First-principles data

With HSEsol, we obtain for AlCuPtRu in F-43m (remark: doubtful: the average over energy may be far from the value at the Fermi level itself, and can even change the other way) a density of states within about 0.2 eV of the Fermi energy of 0.585 states/eV per atom.
With rMS-RPBEl, we obtain for Al4CoFe3 in P4/mmm a density of states within about 0.2 eV of the Fermi energy of 0.794 states/eV per atom, a degree of spin polarisation around EF of -68.26 % and a maximum spin magnetic moment on a single atom of 0.826 μ_B.
Calculations on NiCoZr2Si2 in C2/m with PBEsol yield a density of states within about 0.2 eV of the Fermi energy of 0.568 states/eV per atom.
With HSE06, we obtain for In5NiY3 in P-62m a density of states within about 0.2 eV of the Fermi energy of 0.247 states/eV per atom, a modulus of rigidity (Hill average) of 50.95 GPa, an aggregate Young's modulus Y (VRH) of 124.3 GPa, an elastic stiffness c11 of 132.6 GPa, an elastic stiffness c12 of 43.94 GPa and an elastic stiffness c13 of 47.96 GPa.
Calculations on CoFe5Si2 in P-4m2 with SOGGA11 yield a density of states within about 0.2 eV of the Fermi energy of 0.654 states/eV per atom, a degree of spin polarisation around EF of 9.67 % and a maximum spin magnetic moment on a single atom of 2.578 μ_B.
With PBEsol, we obtain for CuIr2Zr3 in Cmmm (-1.5% uniaxial deformation along [001]) a density of states within about 0.2 eV of the Fermi energy of 0.653 states/eV per atom and a stress along the uniaxial loading direction (positive for tension) of -1.990 GPa.
With WC, we obtain for VNaCs2I6 in P-3m1 (+4.5% shear deformation between [1-100] and [0001]) (remark: doubtful: the average over energy may be far from the value at the Fermi level itself, and can even change the other way) a density of states within about 0.2 eV of the Fermi energy of 0.730 states/eV per atom.
With HSE06, we obtain for Rh2B3 in P6_3/mmc a density of states within about 0.2 eV of the Fermi energy of 0.312 states/eV per atom, a modulus of rigidity (Hill average) of 94.25 GPa, an aggregate Young's modulus Y (VRH) of 254.5 GPa, an elastic stiffness c11 of 331.4 GPa, an elastic stiffness c12 of 224.2 GPa and an elastic stiffness c13 of 225.3 GPa.